Q: What does r2SCAN meta-GGA give for P substituting for Mo at the coincidence interface of tetragonal MoSi2(110) with Ti-terminated TiN(111) (substituting on the most open Mo site, one solute atom per 0.71 nm², matched at 4:9 surface cells, rotated by 0.1°, TiN strained by 0.9% and 0.6%) (remark: not checked against measurements; an idealized interface, with no sites tried inside the TiN)?
A: The E_seg relative to a substitutional site in bulk MoSi2 (negative if bound) is -4.00 eV.

Task: estimate the r2SCAN+rVV10 result for polar orthorhombic (Pca2_1) HfO2, Al on 12.5% of cation sites, Si on 6.25% of cation sites, compensating O vacancies on 3.12% of O sites (fully relaxed Hf26Al4Si2O62 supercell, one special quasi-random structure).
Answer: one third of the trace of the static dielectric tensor at fixed strain 23.1, κ along the long axis a (static, fixed strain) 17.9, static dielectric constant along b at fixed strain 24.1 and static dielectric constant along the polar c axis at fixed strain 27.3

Q: What does B2GP-PLYP-D3(BJ)//ωB97X-D3(BJ) give for the gas-phase ion-pair formation e⁻ + GaCpMe2 → GaCpMe⁺ + CH3⁻ + e⁻ (remark: not checked against measurements)?
A: The thermochemical threshold E_th(0 K) is 8.49 eV.

Q: What does LAK on r2SCAN geometries give for an O atom (bonded to 2 In and 1 Ga; to 3 In and 1 Ga without the defect; 2.86 Å from the defect) at interstitial H (charge -1; as H on metal; nearest metals In at 1.8 Å, In at 1.9 Å, Ga at 2.8 Å, Ga at 3.2 Å and In at 3.5 Å) in a-InGaO (In:Ga = 3:1) (remark: such values missed their lab check; a learned potential made the glass; usually not the lowest form at this charge)?
A: The C_Q(¹⁷O) is 3.64 MHz.